First-principles data

According to HSE06 on r2SCAN+rVV10 geometries, a 180°-twisted heterobilayer of MgBr₂ atop ZrSe₂ with the stacking sequence AbC AcB (stacking notation starts at the bottom, capitals mark anions, common in-plane lattice imposed on the layers) (remark: not checked against measurements) has a calculated band-gap energy of 1.2 eV.